DFT-PBEsol gives orthorhombic Hf-Sc-Ru compound HfScRu in Pmmm a density of states within about 0.4 eV of the Fermi energy of 0.799 states/eV per atom.
DFT-PBEsol gives hexagonal Hf3C2Sb in P6_3/mmc a density of states within about 0.4 eV of the Fermi energy of 0.327 states/eV per atom.
DFT (LDA) gives orthorhombic Sr-Pd-Pt-Al compound Sr2PdPt5Al4 in Cmmm (remark: doubtful) a density of states within about 0.4 eV of the Fermi energy of 0.260 states/eV per atom.
optB88-vdW gives rhombohedral Ta-Ag compound Ta7Ag6 in R-3m a density of states within about 0.4 eV of the Fermi energy of 0.827 states/eV per atom.
SCAN+rVV10 predicts that trigonal ZrMo3S5Te3 in P3m1 has a density of states within about 0.4 eV of the Fermi energy of 0.205 states/eV per atom, a spin polarisation of the electronic states near the Fermi level of 23.86 % and a highest spin moment of any atom of 0.410 μ_B.
DFT-PBEsol gives Nb7Co6 mu phase (uniaxial strain ∥ [11-20]: +0.5%) a density of states within about 0.4 eV of the Fermi energy of 1.072 states/eV per atom, an elastic strain energy of 0.230 meV per atom and a uniaxial stress σ (positive in tension) of 1.539 GPa.
DFT-r2SCAN predicts that MgPdGa in P21/c has a density of states within about 0.4 eV of the Fermi energy of 0.267 states/eV per atom.
DFT-PBEsol gives tetragonal silver copper fluoride (Ag3Cu2F7) in I4/mmm (pressurized to 16 GPa) a density of states within about 0.4 eV of the Fermi energy of 0.279 states/eV per atom.
OFR2 predicts that HfZrFe4 in P-3m1 has a density of states within about 0.4 eV of the Fermi energy of 0.705 states/eV per atom, a spin polarisation of the electronic states near the Fermi level of -8.43 % and a highest spin moment of any atom of 2.224 μ_B.
rVV10 predicts that monoclinic Mn-Pd-Pt compound MnPd4Pt in C2/m ((001)-plane biaxial strain: +3%) has a density of states within about 0.4 eV of the Fermi energy of 1.106 states/eV per atom and a highest spin moment of any atom of 3.805 μ_B.
DFT-r2SCAN predicts that hexagonal molybdenum gallium carbide (Mo3GaC2) in P6_3/mmc has a density of states within about 0.4 eV of the Fermi energy of 0.651 states/eV per atom.
DFT-r2SCAN gives tetragonal Fe-Cu-In compound FeCu12In3 in P4/mmm (uniaxial strain ∥ [100]: +1.5%) a density of states within about 0.4 eV of the Fermi energy of 0.389 states/eV per atom, a spin polarisation of the electronic states near the Fermi level of -28.92 %, a highest spin moment of any atom of 3.030 μ_B, an elastic strain energy of 0.397 meV per atom and a uniaxial stress σ (positive in tension) of 0.613 GPa.
DFT-r2SCAN gives tetragonal W2Ni6SiGe3 in I4mm a density of states within about 0.4 eV of the Fermi energy of 0.552 states/eV per atom.
DFT-PBEsol predicts that tetragonal Zr-Ta-Fe compound ZrTa2Fe3 in P4/mmm (FM state) has a density of states within about 0.4 eV of the Fermi energy of 0.817 states/eV per atom, a spin polarisation of the electronic states near the Fermi level of 46.09 % and a highest spin moment of any atom of 0.890 μ_B.
BEEF-vdW gives Sc6Zn4CdSi in Cmmm a density of states within about 0.4 eV of the Fermi energy of 0.765 states/eV per atom.
DFT-HSE06 predicts that orthorhombic Pt2SiSn in Fdd2 has a density of states within about 0.4 eV of the Fermi energy of 0.300 states/eV per atom.
DFT-r2SCAN gives CrSnS2 in R-3m (spins up-up-down) a density of states within about 0.4 eV of the Fermi energy of 0.325 states/eV per atom, a spin polarisation of the electronic states near the Fermi level of 18.78 %, a highest spin moment of any atom of 2.711 μ_B and an E − E(FM start) of 0.883 meV per Cr atom.
DFT-r2SCAN gives orthorhombic Ru2PdNi3GeSi2 in Ama2 a density of states within about 0.4 eV of the Fermi energy of 0.573 states/eV per atom and a total energy with respect to the Amm2 configuration with 67% unlike-atom pairs of -0.995 meV per atom.
DFT-r2SCAN gives cubic Ni-Pb compound Ni3Pb in Pm-3m a density of states within about 0.4 eV of the Fermi energy of 0.841 states/eV per atom.
DFT-PBEsol gives tetragonal In-Pt compound In2Pt in I4/mcm a density of states within about 0.4 eV of the Fermi energy of 0.393 states/eV per atom.
DFT (LDA) gives 2H-TaS2 in P63/mmc a density of states within about 0.4 eV of the Fermi energy of 0.634 states/eV per atom.
DFT (LDA) predicts that Sr3Li2Fe2O5Se2 in I4/mmm has a density of states within about 0.4 eV of the Fermi energy of 0.313 states/eV per atom, a spin polarisation of the electronic states near the Fermi level of -28.01 % and a highest spin moment of any atom of 3.024 μ_B.
rev-vdW-DF2 gives trigonal SnGe8C7 in P3m1 a density of states within about 0.4 eV of the Fermi energy of 0.212 states/eV per atom.
DFT-r2SCAN predicts that TiRu6Al5 in Cmmm has a density of states within about 0.4 eV of the Fermi energy of 0.705 states/eV per atom.